DFT results

r2SCAN run on hexagonal BiPtLa(11-20) surface (P63mc), 9.4 Å film finished: EA = 3.55 eV
r2SCAN+rVV10 run on monoclinic GaIn2Sc2N5(110) surface (C2/m), 12.1 Å film finished: EA = 3.40 eV
HSE12s run on orthorhombic AlB2PAs2(100) surface (Imm2), 3.5 Å film finished: EA = 3.85 eV
r2SCAN+D4 run on monoclinic ZnLiRbO2(110) surface (C2/m), 12.7 Å film finished: EA = 1.34 eV
SOGGA run on ScSeS (P-1), (100) surface, 14.9 Å film finished: EA = 3.76 eV
HSE12s run on SnCu2Cl6, nanosheet finished: EA = 4.42 eV
r2SCAN+SOC run on orthorhombic CuAsSe(100) surface (Pnma), 11.6 Å film finished: EA = 4.39 eV
HSEsol run on monoclinic TiSi3C4(010) surface (Cm), 4.7 Å film finished: EA = 4.36 eV